First-principles data

1. ordered Hf0.5Zr0.5O2 (space group Pc, monoclinic), Mn_Hf defect, ferroelectric orthorhombic phase with alternating (001) planes of Hf and Zr, q = -2, S = 5/2, near-C1 symmetry: HSE06 total spin-up minus spin-down population of the Hf atoms 0.01 electrons, total spin-up minus spin-down population of the Mn atoms 4.67 electrons, total spin-up minus spin-down population of the O atoms 0.29 electrons, total spin-up minus spin-down population of the Zr atoms 0.03 electrons
2. HfSiO4 (hafnium(IV) silicate) (space group I4_1/amd, tetragonal), Mn_Hf defect, q = -1, S = 2, near-C2v point group: HSE06 total spin-up minus spin-down population of the Hf atoms 0.01 electrons, total spin-up minus spin-down population of the Mn atoms 3.83 electrons, total spin-up minus spin-down population of the O atoms 0.15 electrons, total spin-up minus spin-down population of the Si atoms 0.01 electrons